subsurface interstitial F under the Si-terminated C54-TiSi2(111) surface, axes a < b < c, the most weakly bound atom of an adsorbed layer of 4.4 F atoms/nm² (3 per cell), with the others left on the surface, most stable site 2.15 to 4.3 Å deep
functional: BEEF-vdW on rescaled rev-vdW-DF2 geometries
remark: the same calculation in rev-vdW-DF2 missed its lab check on pure metals; the clean surface is partly reconstructed; reference state: metastable, as a structure with another adatom moved lies lower
energy referenced to fluorine adsorbed on the surface: 3.12 eV

interstitial fluorine just below the silicon-terminated (111) surface of CoSi2, F adlayer at 10.1 at./nm² (5 at./cell), most weakly held atom buried at its energetically preferred site no more than 2.58 Å down, rest of the layer still on the surface
functional: RPBE on rescaled rev-vdW-DF2 geometries
remark: the same calculation in rev-vdW-DF2 missed its lab check on pure metals; the thin clean slab is slightly more stable with its upper planes slid; a whole plane shifted sideways, so it may depend on the slab's size; metastable, as a structure with a displaced host atom lies lower
energy referenced to fluorine adsorbed on the surface: 3.59 eV

interstitial F in the Ir(111) subsurface, fluorine overlayer of 5.2 atoms/nm² (3 per cell), most loosely bound atom at its most stable interstitial site 2.15–4.3 Å deep, others left adsorbed
functional: r²SCAN+rVV10 on rescaled rev-vdW-DF2 geometries
remark: the same calculation in rev-vdW-DF2 missed its lab check on pure metals; metastable, as a structure with a displaced host atom lies over 1 eV lower; reference state: metastable, as a structure with another adatom moved lies lower
energy referenced to fluorine adsorbed on the surface: 6.55 eV